Computed values

Q: What does DFT (LDA) give for GeSi5C6 (P3m1, trigonal) (-1.5% uniaxial strain along [11-20])?
A: The theoretical energy band gap is 1.44 eV.

Q: What does PBE+D3(BJ) give for cubic AlLaO3 (+1% biaxial strain in the (001) plane, other dimensions held)?
A: The theoretical energy band gap is 3.38 eV.
When unstrained AlLaO3 (perovskite, R-3c) is measured, the band gap is 5.6 eV.